Simulation summary

| compound | symmetry | theory | remark | energy relative to the P42/mnm phase [meV atom⁻¹] |
|---|---|---|---|---|
| CSe2 | Pa-3 | r2SCAN+rVV10 | doubtful: it includes the strain energy of another functional's geometry | -17.21 |